Calculated properties

Formula, Space group, Case, Theory, Remark, Result
CdNa2SiSe4, "I-42m, No. 121", "neutral native selenium interstitial, 32-atom cell, from the pure elements", PET-OMAD-S (machine-learned potential), -, formation energy 1.36 eV
Al8N7P, "Cm, No. 8", "neutral vacancy on the nitrogen sublattice (site 6 of 7), 32-atom cell", hybrid DFT (HSE06), doubtful, computed widest gap in the density of states around E_F 0.250 eV
Sr-La-Ag compound SrLa4Ag5, "P4/mmm, No. 123", -, AM05, doubtful: it includes the strain energy of another functional's geometry, formation energy from the elements -0.20 eV atom⁻¹
ordered Ba1.5Sr0.5SnTe3, "P1, No. 1", -, SOGGA, doubtful, electron effective mass m* 0.29 m0